r2SCAN meta-GGA run on Hg3S2Se (P3m1), (11-20) surface, 4.2 Å film finished: theoretical band gap = 1.43 eV
r2SCAN+D4+SOC run on ordered Mg0.2Zn0.8Se (I-4, no. 82), (100) slab, film thickness 13.5 Å (remark: doubtful: it includes the strain energy of another functional's geometry) finished: surface energy = 0.89 J/m2
DFT (PBEsol) run on ordered Ga0.2Al0.8P0.4Sb0.6 (Cm, no. 8), (010) slab, film thickness 6.2 Å finished: electron affinity = 5.06 eV
PET-OMat-S (machine-learned potential) run on TiV3O8 (Immm, no. 71) finished: volume = 10.4 Å³/atom
r2SCAN meta-GGA run on YIr2P2, (100)-oriented film, ≈8-Å-thick layer, indices in the ordered crystal's lattice basis finished: theoretical band gap = 0.00 eV
r2SCAN+D3(BJ) run on La4SnSbSe2 (P2/m, no. 10) (remark: doubtful) finished: density of states within about 0.4 eV of the Fermi level = 0.324 states/eV per atom
SOGGA run on Ni4AgIn (F-43m), neutral Ag vacancy, 24-atom cell, from the pure elements (remark: not the ground state; doubtful: it includes the strain energy of another functional's geometry) finished: defect formation energy = 1.52 eV
DFT (PBEsol) run on TaVMoC2 (R3m, no. 160), (11-20) slab, film thickness 4.5 Å finished: surface energy = 3.41 J/m2
HSE06 hybrid DFT run on AgAu3In8 (P422, no. 89) (remark: doubtful) finished: density of states within about 0.4 eV of the Fermi level = 0.295 states/eV per atom
PET-OMat-S (machine-learned potential) run on BaPdGe (P2_13, no. 198) finished: energy of formation = -0.71 eV/atom
TM run on RhPt8Al2 (C2/m, no. 12), (001) slab, film thickness 17.7 Å finished: work function = 4.82 eV
MS-PBEl run on La2Pd4GaAs3 (P-4m2, no. 115), neutral interstitial B atom (B_i), 30-atom host supercell, chemical potentials taken from the elemental phases (remark: doubtful: it includes the strain energy of another functional's geometry) finished: defect formation energy = 2.30 eV